HLE17 gives Sc2 Se3 (No. 11) a hole effective mass (harmonic mean over directions) of 0.570 m0.

r²SCAN predicts that BaMgHfSe4 (P4/nbm) (remark: doubtful) has a hole effective mass (harmonic mean over directions) of 1.431 m0.

r²SCAN gives Mg6 S3 Se2 Te1 (No. 1) (remark: doubtful) a hole effective mass (harmonic mean over directions) of 0.783 m0.

PBEsol+D3(BJ) predicts that I1 Li1 Mg1 Te1 (No. 160) has a hole effective mass (harmonic mean over directions) of 0.475 m0.

N12 gives Al1 Ga1 Mg1 S1 Se2 Te1 (No. 1) (remark: doubtful) a hole effective mass (harmonic mean over directions) of 1.142 m0.

r²SCAN gives Ca1 Cl1 Cs2 I3 (No. 71) (remark: doubtful) a hole effective mass (harmonic mean over directions) of 1.599 m0.

WC gives Cd1 Mg4 S6 Zn1 (No. 12) a hole effective mass (harmonic mean over directions) of 0.878 m0.

r2SCAN+SOC predicts that Mg3 Sn2 Te5 (No. 12) has a hole effective mass (harmonic mean over directions) of 0.161 m0.